| Compound | Space group | Theory | Formation energy [eV/atom] |
|---|---|---|---|
| LaY3Co4Si4 | P4mm | DFT (PBE) | -0.74 |